DFT results

hexagonal Sc₆GaSb₂ (#189) by DFT (r2SCAN) => site moments (Ga) -0.09 μB, site moments (Sb) -0.03 μB
K2UNp2Te6 (C2/m) by r²SCAN+rVV10 => sizes of spin moments (with spin-orbit coupling, U) 2.18 μB, sizes of spin moments (with spin-orbit coupling, Np) 3.63 μB, net spin moment (with spin-orbit coupling) 9.67 μB per formula unit